Computed values

bare Cu(111) compared with AlN(0001) terminated on its top Al atoms by NH₂ (three sites in four) and NH₃ (one site in four), initial uptake of HfI4 with no inhibitor, P_prec = 10 Pa
functional: transition-state theory on optB88-vdW//r2SCAN+rVV10 (no better than guessing on published processes)
remark: r2SCAN+rVV10 missed its lab check on sticking probabilities; first steps on ideal surfaces, not a film's selectivity; this approach missed its lab check on selectivity; uptake on Cu(111) may be too high
log10 of the uptake rate on Cu(111) over that on AlN (150 °C): 0.0
log10 of the uptake rate on Cu(111) over that on AlN (250 °C): 0.0
log10 of the uptake rate on Cu(111) over that on AlN (350 °C): -0.8